Simulation summary

1. Ti5SnN6 (#12), (001) in-plane biaxial strain of +4.5%: GFN1-xTB (tight binding) strain energy E_s 35.07 meV per atom, average in-plane stress (tensile positive) 12.15 GPa